Within RPBE//rev-vdW-DF2, H₂ on the Al-terminated CuAl₂(001) slab (θ phase, initial I adatom density 7.5 per nm²) (1.46 nm² cell) (remark: the same calculation in rev-vdW-DF2 missed its lab check on clean surfaces; the surface itself rearranges; may include a further rebuilding of the surface) is found to have an adsorption energy (negative if bound) of 0.02 eV and a change in adsorption energy from the clean surface (positive if weaker) of 0.01 eV. CF₂ adsorbed on F-terminated Si(111), with one F on each top Si atom (coverage 0.87 per nm², intact) was studied in HSE06-D3//r2SCAN+rVV10 (remark: not checked against measurements; an idealized termination; at best metastable, as a reacted form is lower in r2SCAN+rVV10), where its adsorption energy (negative if bound) equals -0.11 eV. SiHCl₃/Cu(100), clean surface (coverage 0.99 per nm², intact) was studied in r2SCAN+rVV10 (remark: this method missed its lab check; at best metastable, as a reacted form is lower in r2SCAN+rVV10), where its adsorption energy (negative if bound) equals -0.60 eV. Ta(NMe2)5 adsorbed on bare θ-TaN(0001), ending in Ta (coverage 1.12 per nm², intact) was studied in r2SCAN+rVV10 (remark: this method missed its lab check; the surface is metastable, as it has a lower form; at best metastable, as a reacted form is lower in r2SCAN+rVV10), where its adsorption energy (negative if bound) equals -2.53 eV. Within r2SCAN+rVV10//rev-vdW-DF2, Rh(hfac)(CO)2 adsorbed on Rh(111) precovered with 4.5 C2H5 per nm² (1.57 nm² cell, hfac: hexafluoroacetylacetonate) (remark: the same calculation in rev-vdW-DF2 missed its lab check on clean surfaces; the slab's lower magnetic state isn't used) is found to have an adsorption energy (negative if bound) of -2.95 eV and a change in adsorption energy from the clean surface (positive if weaker) of 1.31 eV. clean monoclinic HfO₂(001) substrate after N₂ adsorption (coverage 0.95 per nm², intact) was studied in HSE06-D3//r2SCAN+rVV10 (remark: the surface is metastable, as it has a lower form), where its adsorption energy (negative if bound) equals -0.36 eV. Within rev-vdW-DF2, Al(C₂H₅)₃ adsorbed on (110)-oriented IrAl with Al/Ir termination after predeposition of 15.6 Ir atoms/nm² (1.02 nm² cell) (remark: this method missed its lab check on clean surfaces; a bond is so stretched that an adsorbate may be little more than its pieces; an adsorbed state may be short-lived; it may split as it lands) is found to have an adsorption energy (negative if bound) of -3.23 eV. Within r2SCAN+rVV10//rev-vdW-DF2, adsorbed CH₃ on Al-terminated RuAl(100) carrying 13.0 pre-adsorbed F per nm² (1.07 nm² cell) (remark: the same calculation in rev-vdW-DF2 missed its lab check on clean surfaces; the surface itself rearranges; the layer rearranges into a higher form than its reference, and a lower one may exist) is found to have an adsorption energy (negative if bound) of -1.38 eV and a change in adsorption energy from the clean surface (positive if weaker) of 0.75 eV. Ir(acac)3 adsorbed on Ir(211) precovered with 5.5 NH per nm² (1.82 nm² cell, acac: acetylacetonate) was studied in rev-vdW-DF2 (remark: this method missed its lab check on clean surfaces; the layer rearranges into a higher form than its reference, and a lower one may exist; the search may have missed a lower arrangement of the layer), where its adsorption energy (negative if bound) equals -1.30 eV and its change in adsorption energy from the clean surface (positive if weaker) equals 1.93 eV. Within r2SCAN+rVV10//rev-vdW-DF2, Al(CH3CH(CH2)CH3)2(Me-amd) adsorbed on Al/Cu-terminated η2-CuAl(001) (axes b < c < a) (Me-amd: N,N'-dimethylacetamidinate) (remark: the same calculation in rev-vdW-DF2 missed its lab check; some starts fell apart, so it may be short-lived) is found to have an adsorption energy (negative if bound) of -2.09 eV and a formation energy (against Al(s), CH4(g), NH3(g) and H2(g)) of 7.55 eV. the adsorption system AlH₃(N(CH₃)₃) on platinum (111) was studied in optB88-vdW//rev-vdW-DF2 (remark: the same calculation in rev-vdW-DF2 missed its lab check), where its adsorption energy (negative if bound) equals -0.58 eV and its formation energy (against Al(s), CH4(g), NH3(g) and H2(g)) equals 1.80 eV. Hacac adsorbed on Al-terminated Ni2Al3(10-11) (Hacac: acetylacetone (enol)) was studied in optB88-vdW//rev-vdW-DF2 (remark: the same calculation in rev-vdW-DF2 missed its lab check), where its adsorption energy (negative if bound) equals -2.97 eV and its formation energy (against CH4(g), H2O(g) and H2(g)) equals 2.25 eV. Within RPBE//rev-vdW-DF2, atomic Cl adsorbed on Ru/Si-terminated CsCl-type RuSi(110) precovered with 14.4 Si per nm² (0.97 nm² cell) (remark: the same calculation in rev-vdW-DF2 missed its lab check on clean surfaces; the surface itself rearranges) is found to have an adsorption energy (negative if bound) of -3.16 eV and a change in adsorption energy from the clean surface (positive if weaker) of -0.64 eV. Within optB88-vdW//rev-vdW-DF2, (CH₃)₂NNH₂ on acac-precovered Mo(110) (2.3 acac/nm²) (1.75 nm² cell, acac: acetylacetonate) (remark: the same calculation in rev-vdW-DF2 missed its lab check on clean surfaces; the layer has a lower arrangement that the search missed) is found to have an adsorption energy (negative if bound) of -1.19 eV. Within RPBE//rev-vdW-DF2, Ru(Me-amd)2(CO)2 adsorbed on Ru(10-15) precovered with 5.9 CH3 per nm² (1.69 nm² cell, Me-amd: N,N'-dimethylacetamidinate) (remark: the same calculation in rev-vdW-DF2 missed its lab check on clean surfaces; the layer rearranges into a higher form than its reference, and a lower one may exist; the search may have missed a lower arrangement of the layer) is found to have an adsorption energy (negative if bound) of 3.36 eV. Within rev-vdW-DF2, [CH3][N]1[SiH]2[N]([CH3])[C]12[CH3] adsorbed on Ni(111) (remark: this method missed its lab check; some starts fell apart, so it may be short-lived) is found to have an adsorption energy (negative if bound) of -3.61 eV and a formation energy (against CH4(g), NH3(g), SiH4(g) and H2(g)) of 1.76 eV.